* Cs₂HfBr₅I (I4mm, no. 107), uniaxial [110] strain of +1%: hybrid DFT (HSE06) calculated electronic band gap 3.8 eV
* VRuPt₂ (P4/mmm, no. 123): PBEsol+DMFT largest long-lived d-shell local moment in the paramagnetic state 0.474 μ_B, maximum equal-time d-shell moment 1.904 μ_B, quasiparticle mass enhancement 1.326
* BeMg3SeTe3 (Cm): DFT (LDA) me* 0.18 m_e
* MgSc₂GeO₆ (P-3m1, no. 164), ε_biax = -0.8% in the (0001) plane: GAM wavenumber of the lowest-lying optical phonon at the Brillouin zone centre (negative if imaginary) -26.95 cm^-1
* InAlSe₃ (R32, no. 155): PET-OMAD-S (machine-learned potential) GH 26.54 GPa, E_Hill 70.91 GPa, elastic stiffness coefficient c11 116.7 GPa, elastic stiffness coefficient c12 59.81 GPa, elastic stiffness coefficient c13 46.15 GPa, elastic stiffness coefficient c33 111.1 GPa
* Mn2Co3RuSn2 (Fmmm): DFT-PBEsol volume per atom 13 Å3/atom
* Hf4Nb4ZnIn (Cmmm): mBEEF mean density of states in a window of roughly ±0.2 eV centred on EF 0.964 states/eV per atom
* FrPdSe₂ (Cmcm, no. 63): r²SCAN+D3(BJ) (remark: doubtful: it relaxed to a cell whose proportions differ from the given one's by over 8%) formation energy per atom -0.6 eV per atom
* RbAuSe (Cmcm, no. 63), constrained to the CsAuSe lattice: DFT-PBEsol calculated electronic band gap 1.7 eV
* Pb₃Zn₂Se₅ (C2/m, no. 12): DFT (r2SCAN) formation energy per atom -0.6 eV per atom
* In3Al3NP5 (P3m1): CHGNet 0.3.0 (machine-learned potential) volume per atom 22 Å3/atom
* Zn₂SnSiN₄ (I-4, no. 82), (001) biaxial strain, ε∥ = +2%, ε⊥ = 0: DFT (LDA) calculated electronic band gap 1.7 eV
* Cd₂LaZn₃ (P6/mmm, no. 191): DFT (r2SCAN) formation energy per atom -0.2 eV per atom
* Ti2W (I4/mmm), -3% biaxial strain in the (001) plane: vdW-DF2 mean density of states in a window of roughly ±0.2 eV centred on EF 1.810 states/eV per atom, mean Fermi speed 2.664 10⁵ m/s, E(ε) − E(0) 19.16 meV/atom, half-trace of the in-plane stress tensor (compression negative) -6.059 GPa
* BaGaPO (P3m1, no. 156): DFT (r2SCAN) (remark: doubtful) me* 0.30 m_e
* Ca₂O₂Cl₃ (C2/m, no. 12), uniaxially strained by -3% along [100], zero transverse strain: DFT-PBEsol wavenumber of the lowest-lying optical phonon at the Brillouin zone centre (negative if imaginary) 89.71 cm^-1
* Ag4O3 (I41/amd): DFT (r2SCAN) wavenumber of the lowest-lying optical phonon at the Brillouin zone centre (negative if imaginary) -85.19 cm^-1
* tetragonal Cu₂HgI₄, uniaxial [001] strain of +3%: DFT (LDA) wavenumber of the lowest-lying optical phonon at the Brillouin zone centre (negative if imaginary) 39.30 cm^-1
* LiAgIn₂Te₄ (I-4, no. 82): PET-OMAD-S (machine-learned potential) wavenumber of the lowest-lying optical phonon at the Brillouin zone centre (negative if imaginary) 37.65 cm^-1
* CuMo₅ (Cmmm, no. 65), constrained to the TiMo₅ lattice: PET-OMat-S (machine-learned potential) (remark: without LO-TO splitting) highest phonon wavenumber at q = 0 (without LO–TO splitting) 222 cm^-1
* Lu₂YAlO₆ (R-3, no. 148): mBJ calculated electronic band gap 6.2 eV
* CdHfN2 (I41/amd): WC (remark: without LO-TO splitting) highest phonon wavenumber at q = 0 (without LO–TO splitting) 519 cm^-1
* TaCr₂ (Fd-3m, no. 227), ε_biax = +1.5% in the (111) plane: hybrid DFT (HSE06) calculated electronic band gap 0.0 eV
* La₃Y₃Zn₃AlGa₂ (Imm2, no. 44): AM05 (remark: doubtful: it includes the strain energy of another functional's geometry) formation energy per atom -0.4 eV per atom